| Compound | Symmetry | System | Theory | Remark | Result |
|---|---|---|---|---|---|
| non-crystalline InGaZnO₄ | - | O atom (neighbours Ga at 1.84 Å (which has 4 O), In at 2.06 Å (4 O), In at 2.22 Å (6 O); 2.46 Å from the defect) at an O vacancy (charge +2; the missing O was bonded to 2 In and 1 Ga; nearest metals Ga at 2.1 Å, In at 2.5 Å, In at 2.5 Å, Ga at 2.6 Å and Ga at 3.3 Å) | r2SCAN with a full core hole | such values missed their lab check; a learned potential made the glass | O K-edge NEXAFS onset shift referenced to the same atom without the defect -0.36 eV; O K-edge NEXAFS centroid shift referenced to the same atom without the defect -0.05 eV |
| SiOCH, modeled as methylated amorphous SiO₂ with 2.8 Si-CH₃ and 1.4 OH per nm² | - | reaction O-H* + MoCp2H2 → O-MoH(C5H5)2* + H2 (MoCp2H2 = bis(cyclopentadienyl)dihydridomolybdenum), 1.45 nm² supercell | HSE06-D3(BJ)//r2SCAN+rVV10 | not checked against measurements; one patch of a glass that a learned potential made; the slab may have a lower form | reaction energy to the adsorbed products, relative to the separated reactants -0.56 eV; ΔE, separated reactants → separated products -0.46 eV; desorption energy of the gaseous by-product 0.10 eV |
| p(2×1)-O/Mo(110) (0.5 ML, threefold hollow) | - | Ru atom (in C8H8O2Ru; bonded to 4 C, and to O and 3 Mo of the surface) of reacted tricarbonyl(1,3-cyclohexadiene)ruthenium (split into C8H8O2Ru (on Mo and O) and CO (on Mo)), adsorbed at a surface density of 0.89 × 10¹⁴ per cm² | r2SCAN on r2SCAN+rVV10 geometries | other products may be lower | Bader charge on Ru in the ground state 0.59 e; final-state partial charge on Ru from Bader analysis, including the charge of the core hole 0.25 e; increase in the adsorbate's Bader electron population with the core hole (an overestimate of the charge transfer) 0.97 |
| triclinic Ge₄Se₃S | P1̄ | Hf atom occupying a Ge lattice site, ordered alloy, Wyckoff position 2i, coordination 1 S + 2 Se, d_avg = 2.53 Å, Δμ = 0 relative to the pure elements | HSE | a lower state may be missing; a hybrid suits this metal reservoir poorly; not checked against measurements | formation energy (EF = Eg/2) -1.07 eV; equilibrium charge state for a mid-gap Fermi level 2 e; charge-state +2 formation energy (EF at the VB maximum) -2.54 eV; charge-state +1 formation energy (EF at the VB maximum) -1.76 eV; charge-state 0 formation energy (EF at the VB maximum) -0.74 eV |
| Si(100)-(2×1), with one F on each dimer atom | - | etch step (*Si)2(*SiF)Si• + CF4(g) → (*Si)2(*SiF)SiF + CF3(g) (the dangling bond taking F from CF4), 1.18 nm² cell | HSE06-D3(BJ)//r2SCAN+rVV10 with a CCSD(T) cluster correction | not checked against measurements | pre-reaction adsorption energy, negative for a bound state -0.15 eV; E_rxn, isolated reactants to isolated products -0.11 eV; ΔE_rxn (separated reactants → adsorbed products, before desorption) -0.28 eV; product desorption energy 0.17 eV |
| two-atom system of uncharged Cu and La in free space | - | lowest electronic state found, head-on collision, vs. center-of-mass energy | scalar-relativistic r2SCAN | not checked against measurements; r2SCAN's free La atom has a configuration that isn't the lowest in CCSD(T) | minimum approach distance at an energy of 1 eV 1.850 Å; minimum approach distance at an energy of 3 eV 1.745 Å; minimum approach distance at an energy of 10 eV 1.559 Å; minimum approach distance at an energy of 30 eV 1.342 Å; minimum approach distance at an energy of 100 eV 1.086 Å |
| SnCl₄ on the 0.25 ML hcp-O (2×2) precovered Ru(0001) surface | - | coverage 0.99 per nm², reacted: split into SnCl3 (on O and Ru) and Cl (on Ru), 1 Sn-Cl bond opened | rev-vdW-DF2 | - | shortest Cl-Ru bond length between adsorbate and surface 2.46 Å |
| amorphous HfO₂ surface at a coverage of 6.7 OH per nm² | - | F atom (bonded to C, and to Hf of the surface) of intact adsorbed CHF3, adsorbed at a surface density of 0.84 × 10¹⁴ per cm² | PBEsol ΔSCF on r2SCAN+rVV10 geometries | not checked against measurements; one small patch, and a learned potential made the glass | F 1s XPS chemical shift referenced to the F atom bonded to C in the free CHF₃ molecule -1.56 eV |
| β-Si₃N₄ | - | migration of the Ge interstitial, path: the lowest for long-range travel along one line, charge 0 | HSE | not checked against measurements | minimum eigenvalue of ΔPij = Pij(saddle) − ⟨Pij(ground state)⟩, averaged over orientations, P being the elastic dipole tensor (positive for expansion) -1.7 eV; second-largest eigenvalue of the migration dipole tensor P_sad − ⟨Pgs⟩, ground state averaged over its orientations, positive sign for dilation 0.1 eV; largest principal value of the saddle-point elastic dipole tensor relative to the orientationally averaged ground-state dipole tensor (positive for lattice expansion) 0.1 eV |
| wurtzite GaN | - | gallium–nitrogen divacancy, N↑ − N↓ equivalent to 2 μB at q = +2 and 1 μB at q = +1 | HISS | such values missed their lab check | PL band width W(0 K) for electron capture by the +2 state 0.44 eV; full width at half maximum of the emission band at 0 K for hole capture at charge +1 0.42 eV |